Calculated properties

When Y4AsTe2Se (space group P2/m, No. 10) is calculated with r2SCAN+rVV10, the per-atom electron population of the occupied Y(4d) states is 2.2, the per-atom electron population of the occupied As(4s) states is 1.5, the As 4s-band center vs. EF (occupied states) is -11.64 eV, the per-atom electron population of the occupied As(4p) states is 3.9, the As 4p-band center vs. EF (occupied states) is -3.56 eV and the per-atom electron population of the occupied Te(5s) states is 1.6.
When CaMnFeP2 (space group I-4m2, No. 119) is calculated with r2SCAN meta-GGA, the intraband plasma frequency is 1.68 eV, the rms band velocity at the Fermi level is 2.62 ×10⁵ m/s, the interconnect figure of merit ρλ is 46.7 ×10⁻¹⁶ Ω m², the lowest Drude plasma frequency is 1.57 eV, the largest intraband plasma frequency is 1.74 eV and the ρλ along the most favorable axis is 44.8 ×10⁻¹⁶ Ω m².
When NaCaBrCl2 (space group P21/m) is calculated with r2SCAN+rVV10, the conduction-band effective mass at 6° from [10−1] is 0.42 mₑ, the conduction-band effective mass along b is 0.46 mₑ and the conduction-band effective mass at 15° from [101] is 0.48 mₑ.
When KNp2Cl8 (space group P-1, No. 2) is calculated with HSE06 hybrid DFT, the theoretical bandgap is 0.47 eV.